Relaxed structures from a DFT study of Hf on Si's site at the perfect 60° dislocation in Si (Fd-3m)

They can include metastable forms and reference structures, such as a clean host or a free molecule. Learned potentials proposed many of the starting structures, and made any amorphous part.

The defect in the dipole's cell (HfSi575, charge -2), relaxed in r2SCAN:
576
Lattice="18.2425 -18.9558 -1.0481 21.6862 18.9558 0.6063 0 0 15.3992" pbc="T T T"
Si 23.824 -0.378 -0.201
Si 25.966 0.471 -0.232
Si 17.619 -2.762 -0.066
Si 19.852 -16.199 0.01
Si 22.126 -15.387 0.022
Si 20.057 -6.713 0.049
Si 22.267 -5.91 0.046
Si 15.469 -3.603 0.004
Si 22.106 -3.547 -0.04
Si 24.308 -2.708 -0.034
Si 15.52 -15.424 0.075
Si 15.665 -13.076 0.138
Si 22.296 -13.021 0.071
Si 24.563 -12.252 0.11
Si 17.87 -12.244 0.09
Si 17.907 -9.886 0.106
Si 24.608 -9.857 0.107
Si 20.116 -9.075 0.081
Si 13.494 -6.851 0.144
Si 26.847 -6.62 0.12
Si 15.635 -5.959 0.085
Si 29.061 -3.25 0.138
Si 11.288 -3.182 0.141
Si 13.536 -9.174 0.175
Si 26.86 -9.052 0.165
Si 29.101 -5.738 0.184
Si 11.336 -9.926 0.34
Si 10.88 -0.933 0.328
Si 31.542 -2.574 0.386
Si 9.123 -6.147 0.48
Si 38.808 -0.432 0.517
Si 6.908 -6.791 0.601
Si 9.132 -3.859 0.587
Si 32.188 -0.247 0.551
Si 34.496 0.457 0.561
Hf 29.43 -0.187 0.736
Si 34.978 2.771 0.747
Si 4.969 -2.742 0.754
Si 30.767 3.721 0.892
Si 33.017 6.713 0.881
Si 5.422 -0.405 0.968
Si 7.696 0.317 1.035
Si 1.146 0.42 0.974
Si 30.804 6.027 0.997
Si 8.402 2.626 1.132
Si 28.603 9.857 1.136
Si 28.798 2.517 1.158
Si 10.839 3.297 1.338
Si 10.845 5.753 1.293
Si 26.475 6.771 1.321
Si 13.088 9.069 1.312
Si 26.413 9.098 1.299
Si 24.295 13.06 1.346
Si 17.678 5.913 1.427
Si 24.315 5.927 1.382
Si 13.094 6.643 1.356
Si 19.891 6.708 1.423
Si 19.837 9.071 1.397
Si 15.341 9.866 1.373
Si 22.049 9.875 1.37
Si 22.087 12.234 1.393
Si 15.388 12.26 1.375
Si 17.657 13.02 1.414
Si 24.438 15.416 1.417
Si 15.62 2.727 1.489
Si 22.32 2.755 1.527
Si 17.83 3.548 1.506
Si 24.479 3.575 1.457
Si 17.823 15.385 1.469
Si 20.102 16.189 1.478
Si 13.966 -0.46 1.671
Si 20.534 -0.407 1.717
Si 16.104 0.388 1.657
Si 22.71 0.414 1.719
Si 27.122 -0.086 1.816
Si 18.791 -15.393 1.947
Si 18.753 -3.564 1.876
Si 25.559 -3.426 1.918
Si 14.367 -2.812 1.923
Si 20.937 -2.753 1.863
Si 16.561 -16.24 1.974
Si 18.96 -13.032 2.003
Si 21.194 -12.221 1.997
Si 21.242 -9.852 2.005
Si 16.806 -9.098 2.036
Si 23.478 -9.052 2.021
Si 16.74 -6.745 2.01
Si 23.44 -6.667 1.983
Si 18.924 -5.924 1.965
Si 25.677 -5.829 2.021
Si 12.354 -3.915 2.044
Si 27.808 -2.501 2.02
Si 14.597 -12.268 2.072
Si 14.623 -9.931 2.096
Si 27.982 -9.906 2.108
Si 30.235 -6.598 2.138
Si 12.43 -6.199 2.121
Si 32.519 -5.864 2.243
Si 10.238 -9.186 2.3
Si 32.648 -3.476 2.305
Si 10.224 -6.881 2.362
Si 34.988 -2.754 2.354
Si 5.858 -5.964 2.548
Si 8.11 -2.95 2.547
Si 35.521 -0.43 2.452
Si 37.784 0.384 2.455
Si 31.076 0.702 2.541
Si 5.92 -3.633 2.647
Si 33.978 3.605 2.703
Si 10.834 -0.901 2.773
Si 31.774 2.93 2.796
Si 34.077 5.933 2.783
Si 2.188 -0.397 2.899
Si 4.467 0.418 2.937
Si 8.555 -0.665 2.955
Si 4.968 2.751 2.994
Si 29.73 6.786 2.958
Si 29.7 9.096 3.025
Si 7.306 3.478 3.058
Si 7.433 5.869 3.091
Si 27.788 3.497 3.155
Si 27.611 5.875 3.163
Si 9.715 6.614 3.194
Si 11.965 9.92 3.216
Si 25.321 9.915 3.212
Si 12.146 2.627 3.317
Si 14.285 5.881 3.301
Si 16.519 6.693 3.339
Si 23.202 6.722 3.303
Si 16.48 9.073 3.306
Si 23.142 9.077 3.285
Si 18.718 9.858 3.321
Si 18.765 12.225 3.335
Si 25.341 12.247 3.254
Si 21.003 13.028 3.329
Si 25.605 2.821 3.399
Si 14.392 3.496 3.378
Si 21.18 3.56 3.432
Si 21.014 5.917 3.353
Si 21.174 15.387 3.391
Si 23.413 16.224 3.37
Si 12.678 0.304 3.497
Si 18.995 2.752 3.452
Si 17.215 -0.421 3.624
Si 19.378 0.404 3.614
Si 23.885 -0.387 3.687
Si 15.483 -3.602 3.849
Si 22.113 -3.545 3.805
Si 17.63 -2.764 3.791
Si 24.328 -2.722 3.829
Si 26.027 0.513 3.752
Si 19.853 -16.196 3.862
Si 15.518 -15.432 3.912
Si 22.124 -15.381 3.871
Si 22.296 -13.017 3.919
Si 17.869 -12.248 3.937
Si 20.115 -9.076 3.928
Si 20.057 -6.712 3.893
Si 15.641 -5.957 3.94
Si 22.269 -5.91 3.893
Si 11.209 -3.004 3.854
Si 15.663 -13.079 3.975
Si 24.562 -12.248 3.956
Si 17.905 -9.888 3.953
Si 24.609 -9.855 3.953
Si 26.86 -9.052 4.011
Si 13.513 -6.875 4.048
Si 26.854 -6.623 3.966
Si 29.101 -5.731 4.03
Si 29.117 -3.27 3.987
Si 13.553 -9.186 4.054
Si 11.347 -9.91 4.197
Si 31.545 -2.627 4.224
Si 9.13 -6.106 4.314
Si 32.221 -0.321 4.283
Si 6.916 -6.77 4.438
Si 9.122 -3.804 4.409
Si 38.816 -0.436 4.371
Si 34.511 0.405 4.386
Si 4.994 -2.742 4.62
Si 34.984 2.734 4.578
Si 33.033 6.737 4.741
Si 1.133 0.425 4.818
Si 30.819 3.794 4.783
Si 5.522 -0.416 4.859
Si 30.816 6.088 4.866
Si 7.866 0.296 4.972
Si 8.434 2.632 4.992
Si 28.607 9.873 4.971
Si 10.851 5.757 5.146
Si 26.476 6.768 5.056
Si 26.417 9.099 5.089
Si 10.854 3.305 5.196
Si 24.312 5.944 5.224
Si 13.098 6.645 5.205
Si 13.09 9.072 5.161
Si 19.836 9.072 5.246
Si 15.342 9.868 5.221
Si 22.049 9.876 5.218
Si 22.089 12.236 5.243
Si 15.389 12.26 5.225
Si 24.299 13.06 5.202
Si 15.608 2.729 5.335
Si 28.732 2.938 5.25
Si 24.468 3.597 5.305
Si 17.674 5.911 5.277
Si 19.889 6.708 5.273
Si 17.659 13.017 5.263
Si 17.831 15.378 5.32
Si 24.453 15.418 5.279
Si 20.104 16.186 5.326
Si 22.317 2.76 5.364
Si 17.824 3.544 5.355
Si 13.832 -0.502 5.492
Si 15.997 0.379 5.49
Si 20.533 -0.409 5.555
Si 22.692 0.415 5.551
Si 18.76 -3.568 5.728
Si 20.943 -2.754 5.711
Si 27.268 -0.313 5.683
Si 16.554 -16.239 5.822
Si 18.788 -15.399 5.8
Si 21.189 -12.23 5.848
Si 23.425 -6.693 5.832
Si 18.933 -5.925 5.815
Si 12.283 -3.74 5.808
Si 25.547 -3.496 5.787
Si 14.37 -2.811 5.76
Si 18.955 -13.039 5.854
Si 14.62 -12.281 5.925
Si 21.233 -9.863 5.855
Si 16.813 -9.096 5.886
Si 23.468 -9.072 5.87
Si 16.75 -6.741 5.86
Si 12.385 -6.066 5.937
Si 25.658 -5.877 5.871
Si 27.796 -2.63 5.858
Si 14.642 -9.954 5.955
Si 27.982 -9.903 5.956
Si 30.236 -6.601 5.983
Si 10.245 -9.149 6.144
Si 32.523 -5.874 6.101
Si 32.657 -3.491 6.148
Si 10.218 -6.845 6.204
Si 34.996 -2.762 6.207
Si 35.535 -0.439 6.295
Si 37.796 0.38 6.312
Si 31.427 0.64 6.255
Si 5.875 -5.962 6.401
Si 8.17 -2.951 6.419
Si 29.139 0.872 6.383
Si 5.963 -3.627 6.509
Si 34.037 3.615 6.541
Si 31.846 2.932 6.633
Si 34.098 5.943 6.632
Si 2.166 -0.395 6.731
Si 4.426 0.429 6.747
Si 4.967 2.755 6.836
Si 29.719 6.848 6.812
Si 8.753 -0.724 6.913
Si 7.306 3.492 6.899
Si 7.431 5.879 6.936
Si 29.704 9.147 6.874
Si 27.518 6.148 7.024
Si 9.715 6.619 7.042
Si 25.341 9.883 7.049
Si 27.593 3.864 7.06
Si 23.145 9.085 7.135
Si 11.966 9.92 7.067
Si 25.359 12.228 7.096
Si 12.148 2.598 7.177
Si 25.567 2.799 7.236
Si 14.389 3.488 7.231
Si 14.282 5.874 7.153
Si 21.02 5.919 7.2
Si 16.516 6.69 7.189
Si 23.208 6.734 7.152
Si 16.478 9.07 7.155
Si 18.716 9.856 7.171
Si 18.763 12.222 7.187
Si 20.999 13.025 7.179
Si 21.167 15.383 7.241
Si 23.4 16.224 7.215
Si 18.996 2.754 7.298
Si 21.183 3.56 7.278
Si 17.203 -0.416 7.439
Si 12.741 0.28 7.422
Si 19.374 0.404 7.444
Si 23.822 -0.395 7.506
Si 25.964 0.45 7.492
Si 17.621 -2.758 7.632
Si 19.857 -16.201 7.714
Si 22.13 -15.391 7.723
Si 20.054 -6.717 7.747
Si 22.264 -5.917 7.744
Si 15.472 -3.597 7.702
Si 22.106 -3.553 7.658
Si 24.314 -2.73 7.674
Si 15.522 -15.439 7.771
Si 15.666 -13.087 7.836
Si 22.295 -13.025 7.771
Si 24.562 -12.257 7.81
Si 17.869 -12.25 7.789
Si 17.905 -9.89 7.805
Si 24.606 -9.864 7.806
Si 20.114 -9.079 7.779
Si 13.5 -6.836 7.843
Si 26.85 -6.638 7.818
Si 15.642 -5.95 7.784
Si 29.107 -3.299 7.84
Si 11.288 -3.178 7.841
Si 13.55 -9.154 7.873
Si 26.858 -9.063 7.864
Si 29.1 -5.75 7.885
Si 11.35 -9.885 8.04
Si 10.878 -0.929 8.027
Si 31.548 -2.63 8.063
Si 9.123 -6.141 8.18
Si 38.826 -0.437 8.235
Si 32.262 -0.326 8.188
Si 34.538 0.391 8.239
Si 6.906 -6.782 8.301
Si 9.131 -3.854 8.286
Si 34.99 2.725 8.433
Si 4.969 -2.745 8.454
Si 30.824 3.837 8.585
Si 33.045 6.764 8.578
Si 5.417 -0.407 8.669
Si 7.693 0.315 8.735
Si 1.158 0.416 8.684
Si 30.828 6.124 8.694
Si 29.071 0.903 8.838
Si 8.401 2.624 8.831
Si 28.6 9.868 8.836
Si 28.661 3.154 8.968
Si 10.839 3.296 9.038
Si 10.845 5.752 8.992
Si 26.444 6.819 8.996
Si 13.089 9.066 9.011
Si 26.399 9.134 8.986
Si 24.3 13.049 9.041
Si 24.455 3.588 9.15
Si 17.679 5.918 9.126
Si 24.3 5.941 9.078
Si 13.094 6.641 9.055
Si 19.893 6.711 9.121
Si 19.838 9.074 9.096
Si 15.344 9.859 9.075
Si 22.051 9.879 9.069
Si 15.392 12.248 9.08
Si 22.087 12.236 9.093
Si 17.661 13.013 9.118
Si 24.439 15.408 9.117
Si 15.621 2.731 9.188
Si 22.304 2.756 9.221
Si 17.83 3.552 9.205
Si 17.833 15.375 9.177
Si 20.109 16.185 9.183
Si 13.964 -0.456 9.371
Si 20.518 -0.409 9.409
Si 27.19 -0.285 9.43
Si 16.102 0.391 9.357
Si 22.688 0.412 9.406
Si 18.791 -15.397 9.649
Si 18.751 -3.566 9.574
Si 25.544 -3.489 9.632
Si 14.369 -2.807 9.623
Si 20.934 -2.755 9.559
Si 16.563 -16.247 9.674
Si 18.956 -13.038 9.704
Si 21.189 -12.229 9.697
Si 21.233 -9.862 9.705
Si 16.807 -9.099 9.735
Si 23.468 -9.069 9.72
Si 16.74 -6.745 9.709
Si 23.425 -6.691 9.681
Si 18.923 -5.925 9.664
Si 25.658 -5.873 9.717
Si 12.356 -3.907 9.744
Si 27.784 -2.599 9.691
Si 14.6 -12.269 9.768
Si 14.624 -9.93 9.795
Si 27.98 -9.913 9.808
Si 30.232 -6.616 9.834
Si 12.434 -6.19 9.821
Si 32.517 -5.881 9.95
Si 10.244 -9.165 10.003
Si 32.642 -3.499 9.992
Si 31.181 0.705 9.999
Si 10.228 -6.864 10.064
Si 34.982 -2.765 10.057
Si 8.11 -2.95 10.249
Si 35.521 -0.442 10.161
Si 37.784 0.376 10.17
Si 5.858 -5.964 10.253
Si 5.92 -3.633 10.349
Si 33.989 3.604 10.37
Si 10.833 -0.899 10.474
Si 31.78 2.934 10.456
Si 34.079 5.937 10.473
Si 2.189 -0.402 10.611
Si 4.468 0.415 10.643
Si 8.554 -0.665 10.656
Si 4.968 2.748 10.697
Si 29.732 6.822 10.669
Si 29.704 9.126 10.731
Si 7.306 3.475 10.76
Si 7.431 5.865 10.791
Si 27.552 6.066 10.904
Si 9.714 6.609 10.894
Si 11.964 9.909 10.919
Si 25.321 9.912 10.926
Si 12.146 2.629 11.018
Si 27.637 3.751 10.967
Si 14.286 5.882 11.002
Si 16.521 6.694 11.042
Si 23.199 6.73 11.007
Si 16.481 9.073 11.011
Si 23.139 9.082 10.988
Si 18.72 9.857 11.025
Si 18.767 12.224 11.041
Si 25.341 12.245 10.959
Si 21.004 13.026 11.033
Si 25.557 2.806 11.086
Si 14.393 3.498 11.078
Si 21.178 3.563 11.133
Si 21.013 5.92 11.053
Si 21.174 15.385 11.099
Si 23.415 16.217 11.074
Si 12.678 0.306 11.198
Si 18.993 2.754 11.152
Si 17.213 -0.42 11.323
Si 23.882 -0.385 11.348
Si 19.375 0.406 11.312
Si 26.035 0.487 11.317
Si 15.484 -3.601 11.548
Si 22.103 -3.549 11.506
Si 17.63 -2.763 11.49
Si 24.314 -2.727 11.518
Si 19.849 -16.198 11.565
Si 15.506 -15.439 11.602
Si 22.121 -15.383 11.573
Si 22.293 -13.02 11.62
Si 17.864 -12.252 11.636
Si 20.112 -9.08 11.628
Si 20.053 -6.716 11.594
Si 15.642 -5.956 11.64
Si 22.264 -5.915 11.592
Si 11.21 -3.001 11.555
Si 15.656 -13.084 11.674
Si 24.559 -12.253 11.657
Si 17.902 -9.892 11.654
Si 24.604 -9.863 11.654
Si 26.855 -9.064 11.712
Si 13.515 -6.873 11.748
Si 26.843 -6.64 11.666
Si 29.089 -5.754 11.726
Si 29.084 -3.308 11.672
Si 13.556 -9.184 11.753
Si 11.35 -9.904 11.895
Si 31.498 -2.641 11.894
Si 9.132 -6.103 12.019
Si 32.063 -0.315 11.951
Si 34.412 0.406 12.043
Si 6.917 -6.766 12.145
Si 9.123 -3.801 12.112
Si 38.801 -0.436 12.089
Si 4.995 -2.743 12.323
Si 34.966 2.724 12.258
Si 33.041 6.745 12.434
Si 1.124 0.423 12.528
Si 30.849 3.795 12.461
Si 5.526 -0.418 12.562
Si 30.827 6.091 12.559
Si 7.868 0.295 12.674
Si 8.436 2.632 12.693
Si 28.607 9.877 12.685
Si 10.851 5.757 12.848
Si 26.459 6.806 12.844
Si 26.41 9.127 12.83
Si 28.716 3.086 12.907
Si 10.855 3.304 12.897
Si 24.307 5.945 12.926
Si 13.098 6.644 12.908
Si 13.089 9.07 12.865
Si 19.837 9.069 12.95
Si 15.341 9.868 12.929
Si 22.05 9.874 12.923
Si 22.09 12.234 12.947
Si 15.386 12.262 12.934
Si 24.302 13.055 12.909
Si 15.609 2.728 13.037
Si 24.462 3.597 13.01
Si 17.676 5.909 12.98
Si 19.89 6.705 12.977
Si 17.657 13.018 12.969
Si 17.819 15.381 13.028
Si 24.456 15.413 12.984
Si 20.095 16.185 13.033
Si 22.312 2.762 13.069
Si 17.826 3.542 13.058
Si 13.833 -0.503 13.194
Si 20.542 -0.406 13.247
Si 16 0.378 13.192
Si 22.703 0.42 13.234
Si 27.188 -0.312 13.288
Si 18.758 -3.568 13.429
Si 20.94 -2.752 13.411
Si 16.536 -16.237 13.52
Si 18.775 -15.399 13.498
Si 21.185 -12.231 13.548
Si 23.42 -6.694 13.532
Si 18.932 -5.926 13.516
Si 12.283 -3.744 13.509
Si 25.524 -3.498 13.481
Si 14.369 -2.813 13.46
Si 27.764 -2.613 13.523
Si 18.95 -13.04 13.553
Si 14.613 -12.285 13.624
Si 21.23 -9.864 13.555
Si 16.811 -9.098 13.587
Si 23.466 -9.073 13.57
Si 16.749 -6.743 13.561
Si 12.384 -6.071 13.638
Si 25.652 -5.877 13.568
Si 14.639 -9.958 13.655
Si 27.981 -9.902 13.659
Si 30.232 -6.596 13.68
Si 10.245 -9.16 13.847
Si 32.511 -5.852 13.804
Si 32.62 -3.454 13.839
Si 29.007 0.976 13.835
Si 10.218 -6.854 13.906
Si 34.967 -2.746 13.908
Si 35.437 -0.411 13.985
Si 37.736 0.388 14.011
Si 31.333 0.672 13.952
Si 5.875 -5.961 14.106
Si 8.172 -2.951 14.122
Si 5.965 -3.627 14.212
Si 34.035 3.608 14.223
Si 31.845 2.936 14.336
Si 34.091 5.935 14.328
Si 2.168 -0.395 14.431
Si 4.428 0.43 14.447
Si 4.968 2.756 14.537
Si 29.726 6.821 14.522
Si 8.757 -0.724 14.614
Si 7.306 3.493 14.6
Si 7.431 5.879 14.637
Si 29.708 9.125 14.577
Si 9.714 6.62 14.744
Si 27.545 6.071 14.767
Si 23.147 9.079 14.84
Si 11.964 9.921 14.771
Si 25.338 9.89 14.782
Si 25.359 12.233 14.813
Si 12.149 2.596 14.877
Si 25.595 2.816 14.925
Si 14.389 3.486 14.932
Si 27.688 3.768 14.888
Si 14.282 5.873 14.854
Si 21.022 5.915 14.905
Si 16.516 6.688 14.891
Si 23.21 6.726 14.861
Si 16.478 9.067 14.858
Si 18.715 9.855 14.873
Si 18.763 12.221 14.888
Si 20.998 13.023 14.88
Si 21.166 15.382 14.941
Si 23.398 16.226 14.914
Si 18.998 2.75 15.002
Si 21.185 3.556 14.987
Si 17.212 -0.419 15.14
Si 12.742 0.278 15.123
Si 19.388 0.402 15.145
